r2SCAN+rVV10 run on Ge(001)-(2×1) with all other surface sites capped by Cl, reaction SiHCl3(g) → SiHCl2* + Cl* (dissociative adsorption) at the two atoms of one dimer (bare Ge and bare Ge), in-plane supercell area 2.56 nm² finished: interatomic distance of the newly created Si-Ge bond in the reaction product = 2.40 Å, interatomic distance of the newly created Cl-Ge bond in the reaction product = 2.17 Å
r2SCAN+rVV10 run on H-covered Si(001)-2×1, reaction SiHCl3(g) + H* → SiHCl2* + HCl(g) (exchange with a surface group; the two bonds swap partners) at a surface Ge atom next to Ge, 2.36 nm² cell finished: interatomic distance of the newly created Si-Ge bond in the reaction product = 2.37 Å
r2SCAN+rVV10 run on Ge(001)-(2×1) with all other surface sites capped by H, reaction Si2H6(g) → SiH3* + SiH3* (dissociative adsorption; SiH3 goes to the Ge atom and SiH3 to the Sn atom) at the two atoms of one dimer (bare Ge and bare Sn), in-plane supercell area 2.56 nm² finished: interatomic distance of the newly created Si-Ge bond in the reaction product = 2.37 Å, interatomic distance of the newly created Si-Sn bond in the reaction product = 2.58 Å
r2SCAN+rVV10 run on clean Ge(001)-2×1, reaction Si2H6(g) → Si2H5* + H* (dissociative adsorption; Si2H5 goes to the Ge atom and H to the Ga atom) at the two atoms of one dimer (bare Ge and bare Ga), 2.56 nm² cell finished: interatomic distance of the newly created Si-Ge bond in the reaction product = 2.39 Å, interatomic distance of the newly created H-Ga bond in the reaction product = 1.55 Å